First-principles data

Calculations on Pt on Hf's site in HfZrO4 (Pc) (net spin 0 μB at charge -2 and 1 μB at charge -3, in a metastable form at charge -2) with r2SCAN (remark: it has rearranged away from the named sites; one charge is never the lowest (negative U); the carrier changes its orbital on the way; such barriers missed their lab check, and real ones can be far lower) yield a Marcus barrier for conduction-band electron capture by the -2 charge state of 0.02 eV. Calculations on a tin–platinum defect pair (Sn(Si)–Pt(Si)) in Si (total magnetization (μB): 0 for q = 0, 1 for q = -1) with DD-r2SCAN (remark: the spin is unsure; such barriers missed their lab check, and real ones can be far lower) yield a Marcus barrier for conduction-band electron capture by the 0 charge state of 0.02 eV and a Marcus hole-capture barrier, q = -1 of 1.58 eV. With DD-r2SCAN, we obtain for a substitutional sulfur impurity at the carbon site (S(C)) in 4H-SiC (P6_3mc) (C_h site, net magnetic moment 1 μB when the charge is +1 and 0 μB when it is 0) (remark: such barriers missed their lab check, and real ones can be far lower) a Marcus barrier for conduction-band electron capture by the +1 charge state of 0.00 eV and a height of the crossing point above the initial-state minimum in the configuration coordinate diagram, hole capture at q = 0 of 2.46 eV. Calculations on rhodium at an interstitial site (Rh(i)) in monoclinic HfO2 (P2_1/c) (total magnetization (μB): 1 for q = +2, 0 for q = +1) with HISS (remark: the host also self-traps holes; such barriers missed their lab check, and real ones can be far lower) yield a Marcus hole-capture barrier, q = +1 of 0.85 eV. Calculations on iron at an interstitial site (Fe(i)) in β-Si3N4 (spin state with total moment 3 μB for defect charge -1 and 2 μB for defect charge -2, metastable form of the defect at charge -1) with HSE06 (remark: the carrier changes its orbital on the way; such barriers missed their lab check, and real ones can be far lower) yield a Marcus barrier for conduction-band electron capture by the -1 charge state of 0.00 eV and a Marcus hole-capture barrier, q = -2 of 1.95 eV. Calculations on a substitutional copper dopant (Cu(C)) in diamond (C) (total magnetization (μB): 2 for q = +1, 3 for q = 0) with r2SCAN (remark: the spin is unsure; the carrier changes its orbital on the way; such barriers missed their lab check, and real ones can be far lower) yield a Marcus hole-capture barrier, q = 0 of 0.29 eV. With HSE06, we obtain for a substitutional carbon impurity at the oxygen site (C(O)) in beta-Ga2O3 (O site surrounded by 3 Ga atoms averaging 1.87 Å away, m_tot(q = +1) = 1 μB, m_tot(q = 0) = 0 μB) (remark: one charge is never the lowest (negative U); the host also self-traps holes; such barriers missed their lab check, and real ones can be far lower) a Marcus hole-capture barrier, q = 0 of 0.05 eV. With DD-r2SCAN, we obtain for a nitrogen-on-gallium antisite (N(Ga)) in GaN (total magnetization (μB): 1 for q = +3, 0 for q = +2) (remark: such barriers missed their lab check, and real ones can be far lower) a Marcus barrier for conduction-band electron capture by the +3 charge state of 1.99 eV, a height of the crossing point above the initial-state minimum in the configuration coordinate diagram, hole capture at q = +2 of 0.00 eV and a Marcus hole-capture barrier, q = +2 of 0.00 eV. With HSE06, we obtain for a silicon vacancy defect (Vac(Si)) in alpha-quartz SiO2 (spin state with total moment 0 μB for defect charge 0 and 1 μB for defect charge -1, metastable form of the defect at charge 0) (remark: may be a broken-symmetry spin state; one charge is never the lowest (negative U); one vibration describes it poorly; such barriers missed their lab check, and real ones can be far lower) a Marcus hole-capture barrier, q = -1 of 0.36 eV. Calculations on a substitutional phosphorus impurity at the aluminum site (P(Al)) in α-Al2O3 (total magnetization (μB): 0 for q = -2, 1 for q = -3) with HSE06 (remark: one charge is never the lowest (negative U); from an extrapolated curve; such barriers missed their lab check, and real ones can be far lower) yield a Marcus barrier for conduction-band electron capture by the -2 charge state of 0.22 eV. With HISS, we obtain for a vacancy–yttrium defect pair (Vac(Al)–Y(Al)) in AlN (spin state with total moment 2 μB for defect charge +1 and 3 μB for defect charge 0, metastable form of the defect at charge 0) (remark: the same atoms are lower as another defect; a lower electronic state was found; such barriers missed their lab check, and real ones can be far lower) a Marcus barrier for conduction-band electron capture by the +1 charge state of 0.41 eV and a Marcus hole-capture barrier, q = 0 of 1.26 eV. Calculations on a nitrogen vacancy defect (Vac(N)) in sinoite (Si2N2O) (total magnetization (μB): 0 for q = +1, 1 for q = 0) with HISS (remark: the same atoms are lower as another defect; such barriers missed their lab check, and real ones can be far lower) yield a Marcus barrier for conduction-band electron capture by the +1 charge state of 1.01 eV, a height of the crossing point above the initial-state minimum in the configuration coordinate diagram, hole capture at q = 0 of 1.18 eV and a Marcus hole-capture barrier, q = 0 of 0.70 eV.